Computed values

compound & space group & functional & result \\
\hline
C14H8Cl5O3PS & P-1 & r2SCAN+rVV10 & minimum C–H interatomic distance 1.08 Å; nearest-neighbour C–C distance 1.38 Å; minimum C–O interatomic distance 1.39 Å; minimum P–O interatomic distance 1.58 Å; minimum C–Cl interatomic distance 1.73 Å; minimum P–S interatomic distance 1.91 Å \\
hexagonal Ca$_3$(BO$_3$)As & #194 & r2SCAN & elastic stiffness C11 166 GPa; elastic stiffness C12 43.5 GPa; elastic stiffness C13 31.0 GPa; elastic stiffness C33 105 GPa; elastic stiffness C44 38.1 GPa \\
rhombohedral Cu$_2$HfBr$_6$ & #148 & r2SCAN+rVV10 & minimum Cu–Br interatomic distance 2.36 Å; minimum Hf–Br interatomic distance 2.62 Å \\
tetragonal Sr$_2$CuF$_6$ & #139 & r2SCAN+U & electric field gradient V$_{zz}$ at Sr 2.27 ×10²¹ V/m²; asymmetry parameter η of the Sr EFG tensor 0.00; Sr quadrupolar coupling magnitude 16.8 MHz; highest-frequency Sr NQR line 2.80 MHz; electric field gradient V$_{zz}$ at Cu 26.1 ×10²¹ V/m²; asymmetry parameter η of the Cu EFG tensor 0.00 \\
Sr3Ca3Zn4 & Amm2 & r2SCAN & nearest-neighbour Zn–Zn distance 2.57 Å; minimum Ca–Zn interatomic distance 3.22 Å; minimum Sr–Zn interatomic distance 3.38 Å \\
low-temperature phase manganese bismuth & #194 & r2SCAN & plasma frequency 5.19 eV; rms electron group velocity at E$_F$ 8.17 ×10⁵ m/s; interconnect figure of merit ρλ 16.7 ×10⁻¹⁶ Ω m²; ω$_p$,min 5.17 eV; ω$_p$,max 5.23 eV; resistivity × MFP along the best axis 15.7 ×10⁻¹⁶ Ω m² \\
monoclinic Ti$_3$InN & #12 & r2SCAN & real relative permittivity (n² − k²) at 633 nm 1.3; ε$_2$ at 633 nm 22 \\
SrZr3O4F6 & Fm-3m & r2SCAN & mean atomic volume 11.7 Å3/atom \\